Simulation summary

Q: What does ωB97M-V//ωB97X-D3(BJ) give for the gas-phase dissociative ionization e⁻ + AsH2(tBu) → AsH(tBu) + H⁺ + 2 e⁻ (remark: not checked against measurements)?
A: The 0 K thermochemical threshold energy is 16.55 eV.